formula  space group  system  theory  remark  result
AuZn  Fd-3m, No. 227  -  PBEsol  -  volumetric mass density 13.98 g/cm³; average nearest-neighbor distance 2.725 Å; lattice parameter a 6.294 Å; avg. NN distance at the Au site (8 neighbors) 2.725 Å
ordered W0.5Mo0.5S2  P-6m2, No. 187  +3% isotropic strain within the (0001) plane  PET-OMat-S+D3(BJ) (machine-learned potential)  -  V/N 18.4 Å³/atom
ordered Sn0.5Si0.5O2  Pmma, No. 51  -  PBE  -  m_e* 0.49 m_e
K2Ag2SeTe  P4mm, No. 99  -1% isotropic strain within the (001) plane  PBEsol  -  elastic strain energy 1.076 meV/atom; half-trace of the in-plane stress tensor (compression negative) -0.477 GPa
Fe3Nb4O12F2  R-3m  -  PBE+U  -  largest on-site spin moment 3.790 μ_B
smithsonite (zinc carbonate)  -  +2.25% isotropic strain within the (0001) plane  PBE  -  hole effective mass m_h* harmonically averaged over directions 1.687 m_e
BaSr2Cl6  P-6, No. 174  -1.5% isotropic strain within the (0001) plane  HSE06@PBE  -  calculated minimum direct energy gap 6.034 eV
Hf4CN3  R-3m, No. 166  -  PBEsol  -  near-Fermi-level density of states (DOS, window half-width ≈ 0.2 eV) 0.273 states/eV per atom
Mg2VO4  Fd-3m  +1.2% shear strain between [001] and [110]  LDA  doubtful  near-Fermi-level density of states (DOS, window half-width ≈ 0.4 eV) 0.378 states/eV per atom; spin polarisation near the Fermi level 97.14 %
AgNbN2  R-3m, No. 166  same cell size and shape as NaNbN2  PBE0@PBE  -  calculated minimum direct energy gap 2.874 eV
Sn2CSi  P-4m2, No. 115  -  PBEsol  -  volumetric mass density 5.482 g/cm³; average nearest-neighbor distance 2.333 Å; lattice parameter a 3.881 Å; lattice constant c 5.582 Å; avg. NN distance at the C site (4 neighbors) 2.270 Å
GaAl2PAs2  I-4m2, No. 119  -  GFN1-xTB (tight binding)  -  C44 42.31 GPa
Mg2GeZnS4  P4mm, No. 99  -  LDA  -  near-Fermi-level density of states (DOS, window half-width ≈ 0.2 eV) 0.050 states/eV per atom
ZrMoN2  P-3m1, No. 164  uniaxial [1-100] strain of +1%  MACE-MPA-0 (machine-learned potential)  -  elastic strain energy 0.861 meV/atom; uniaxial stress (+ tensile, − compressive) 2.378 GPa
MgFeO3  R-3, No. 148  +2% biaxial strain parallel to (0001), zero out-of-plane strain  PBE  -  spin polarisation near the Fermi level -100 %; largest on-site spin moment 1.631 μ_B; elastic strain energy 10.08 meV/atom; half-trace of the in-plane stress tensor (compression negative) 7.846 GPa
CsAgCrO3  C2/c, No. 15  -  r2SCAN  -  net magnetization 0.00 μ_B/atom